When ScGe2(010) [Cmcm] on MoO3(100) [Pnma] is calculated with r²SCAN+rVV10, the shortest distance across is 1.97 Å and the interface dipole is -3.78 eV.
When YSb(100) [Fm-3m] on SnO(001) [P4/nmm] is calculated with r²SCAN+rVV10, the shortest distance across is 3.25 Å and the interface dipole is 0.10 eV.